Calculated properties

With HSE06 hybrid DFT, we obtain for tetragonal FeCoPt2 (#139) (remark: doubtful: it includes the strain energy of another functional's geometry) an energy of formation of -0.6 eV/atom. With DFT (PBEsol), we obtain for Cd incorporated on the Au sublattice in tetragonal KAuC2 (#123) (site fraction 1/8) a computed widest gap near the Fermi level of 1.513 eV and a computed gap between filled and empty levels of 0.000 eV.